Simulation summary

compound; symmetry; case; functional; remark; excess potential energy ΔE_pot over the pristine lattice at the trajectory's highest-energy snapshot [eV]
SiC; P63mc; Si knock-on, 4H stacking, struck atom on one of the non-equivalent sites with 4 C first neighbours, 0 K cell of 192 atoms, knock-on direction [0 1 -1 0.21], tilted 68° from the vector to a bonded neighbour, Si atom 2.6 Å ahead along the recoil line and 1.7 Å off it, individual trajectory with 24.8 eV initial kinetic energy; PBEsol on r²SCAN geometries; not checked against measurements; 20.30
Al2O3; -; O knock-on, corundum structure, PKA coordinated by 4 Al, 190-atom supercell, T = 0 K, recoil away from a neighbor about 3° off that bond axis, 45° from the direction to a bonded neighbor, 60° from the c axis, impact parameter 1.0 Å with the O atom 4.5 Å ahead, single trajectory at a PKA energy of 35.7 eV; HSE06 on r²SCAN geometries; not checked against measurements; 25.70